First-principles data

Within r2SCAN, SrTcO3(110) in C2/m, monoclinic (10.4 Å thick film) is found to have an ionization potential of 3.8 eV.

GaBNP(11-20) in P3m1, trigonal (4.8 Å thick film) was studied in r2SCAN+D4, where its ionization potential equals 5.6 eV.

Within HSE06, YbHgSn(11-20) in P63mc, hexagonal (7.2 Å thick film) is found to have an ionization potential of 4.2 eV.

Within r2SCAN, Li2TlCl3(010) in Immm, orthorhombic (10.2 Å thick film) is found to have an ionization potential of 6.9 eV.

Within vdW-DF2, LaAuO(11-20) in R-3m, rhombohedral (6.1 Å thick film) is found to have an ionization potential of 3.7 eV.

Within LDA, a sheet of CdSbI in P21/m (2 layers) is found to have an ionization potential of 5.3 eV.

Ga3BNAs3(010) in Cm, monoclinic (5.5 Å thick film) was studied in r2SCAN+rVV10, where its ionization potential equals 5.2 eV.

Within HSEsol, a sheet of Pt2S3Se is found to have an ionization potential of 6.7 eV.